Computed values

With HSE06, we obtain for Hf at the Ga position in gallium monophosphide (total magnetic moment 1 μB for q = 0 and 2 μB for q = -1) an E(-1/0) - E_VBM of 2.12 eV and an E_CBM - E(-1/0) of 0.14 eV.
Calculations on the reaction H2(g) + C2H5* → H* + C2H6(g) (exchange with a surface group; the molecule's H atom bonds to the surface group's C atom, and the rest of the molecule stays on the surface) at a surface In atom on otherwise H-covered InN(0001) (H on three top atoms in four, a neighbouring In bears H, 1.30 nm² cell) with ωB97M-V//r2SCAN+rVV10 (remark: not checked against measurements) yield an activation energy with respect to the adsorbed reactant of 1.25 eV, a transition state energy with respect to the isolated reactants of 1.03 eV and an E_a,rev (from adsorbed products) of 1.68 eV.